First-principles data

MACE-MPA-0+D3(BJ) (machine-learned potential) run on Rb3KAg2P2 in Pm, neutral K vacancy, 32-atom cell, from the pure elements finished: energy of formation = 0.93 eV
HISS run on Sc₃Zr₂N₄(101̄1) surface in R3̄m, 5.5 Å film finished: computed electronic band gap = 0.00 eV
HSE12s run on YFBr₂, V_F⁰ in a sheet, 36-atom cell finished: computed widest band gap in the vicinity of the Fermi level = 3.704 eV, computed occupied-unoccupied gap = 1.337 eV, net μ_spin per cell = 1 Bohr magnetons, largest atomic spin magnetic moment = 0.192 Bohr magnetons
DFT-r2SCAN run on LaRu in P6₃/mmc, Oᵢ⁰, 32-atom cell (remark: doubtful) finished: mean density of states in a window of roughly ±0.4 eV centred on E_F = 0.509 states/eV per atom
r2SCANh run on Li₂PbGeCl₆ in R3 finished: computed widest band gap in the vicinity of the Fermi level = 4.788 eV, computed occupied-unoccupied gap = 4.788 eV
r2SCAN+rVV10 run on Pb6SSe2Te3 in P3m1, In substituting for Pb (site 1 of 6), 1 in 18 finished: net μ_spin per cell = 1 Bohr magnetons, largest atomic spin magnetic moment = 0.242 Bohr magnetons
SevenNet-l3i5+D3(BJ) (machine-learned potential) run on GeS2 in P42/nmc, Se substituting for Ge, 1 in 8 finished: substitution energy = 2.41 eV
AM05 run on Sc₃RhIn₃Sn₂ in P31m finished: mean density of states in a window of roughly ±0.4 eV centred on E_F = 0.480 states/eV per atom
DFT-HSE06 run on HfAu₂Zn, (110) film, about 9 Å thick, with Zr for the outermost Hf finished: electron work function = 4.44 eV
DFT-HSE06 run on chalcopyrite zinc silicon diarsenide, Ge_Zn, 1 in 10 finished: substitution energy = 2.53 eV
DFT-r2SCAN run on LaCoAl(100) surface in Pbcm, 5.6 Å film finished: mean density of states in a window of roughly ±0.2 eV centred on E_F = 0.738 states/eV per atom
DFT-PBEsol run on CaNb₂Ir₂ in I4/mmm, Sc_Nb, 1 in 10 finished: mean density of states in a window of roughly ±0.4 eV centred on E_F = 0.504 states/eV per atom
SevenNet-0 (machine-learned potential) run on Ba₃Ru₂ZnO₉ in P3̄m1 finished: G_VRH = 45.99 GPa, Hill-averaged Young's modulus = 122.5 GPa, C11 = 199.6 GPa, C12 = 89.82 GPa, C13 = 74.79 GPa, C33 = 212.4 GPa
DFT-r2SCAN run on TiWPt₂Si₄ in P2/m finished: average volume per atom = 14.8 Å3/atom
rev-vdW-DF2 run on TiNb₂Mo₃ in P4/mmm, Ta_Nb, 1 in 8 finished: mean density of states in a window of roughly ±0.4 eV centred on E_F = 1.026 states/eV per atom
PBE0 run on RbMnI₃ in P6₃/mmc finished: computed widest band gap in the vicinity of the Fermi level = 4.500 eV, computed occupied-unoccupied gap = 4.500 eV, largest atomic spin magnetic moment = 4.523 Bohr magnetons
HISS run on SnGe6 in R-3m finished: mean density of states in a window of roughly ±0.4 eV centred on E_F = 0.019 states/eV per atom
DFT (LDA) run on TiBr₂Cl in Ama2 finished: average volume per atom = 24.0 Å3/atom
DFT-HSE06 run on CrPS₃Te in C2/m, sheet, 1 layer finished: E_vac − E_VBM = 6.59 eV
DFT-PBEsol run on GaPbIO₆ in P312 finished: hole effective mass (harmonic mean over directions) = 0.638 m_e, G_VRH = 44.80 GPa, Hill-averaged Young's modulus = 117.3 GPa, C11 = 210.4 GPa, C12 = 103.6 GPa
WC run on ordered SrMg₀.₂₅Zn₀.₇₅ in Pmm2, Hf_Sr (next to 2 Mg and 5 Zn), 1 in 16 (remark: doubtful: it includes the strain energy of another functional's geometry) finished: substitution energy = 1.07 eV
optB88-vdW run on HfVBr6 in P-31m, Se substituting for Br, 1 in 18 finished: computed occupied-unoccupied gap = 0.142 eV
MACE-MPA-0 (machine-learned potential) run on Nb4W2SiGe3 in Amm2 finished: incompressibility = 205 GPa
GAM run on Ca3YZr2N6, (010) film, about 10 Å thick ({11-20} on the underlying hexagonal axes), with Mg for the outermost Ca finished: electron work function = 4.54 eV
DD-RSH-CAM run on ordered MnClBr₀.₅I₀.₅ in Cm, V_Cl⁰ (site 2 of 2), 24-atom cell (remark: doubtful: the cell, or its vacuum, may be too small for this result) finished: computed widest band gap in the vicinity of the Fermi level = 2.426 eV, computed occupied-unoccupied gap = 1.567 eV
r2SCAN+SOC run on AgCu₉(100) surface in Cmmm, 5.5 Å film (remark: doubtful: the k-mesh, or the interpolation on it, may be too coarse) finished: electron work function = 4.53 eV
DFT-HSE06 run on YAuGa₆ in P4/mmm, Cᵢ⁰, 32-atom cell finished: mean density of states in a window of roughly ±0.4 eV centred on E_F = 0.278 states/eV per atom
r2SCAN+D3(BJ) run on Zr₃NbC₂N₂ in P6̄m2, V_Zr⁰ (next to 3 C and 3 N), 32-atom cell, from the pure elements finished: energy of formation = 5.90 eV
HISS run on SrTe₃(100) surface in P4̄2₁m, 7.8 Å film finished: computed electronic band gap = 2.01 eV
DFT-HSE06 run on RbSrCl3 in Pnma, (001) surface, 7.6 Å film finished: computed electronic band gap = 5.81 eV
DFT-PBEsol run on InAl2NAs2, (11-20) film, about 8 Å thick (on the ordered crystal's own axes), with Sb for the outermost As finished: E_vac − E_VBM = 5.15 eV
DFT-HSE06 run on Cs₂AuMnBr₆(100) surface in I4/mmm, 3.9 Å film finished: conduction band minimum below the vacuum level = 5.12 eV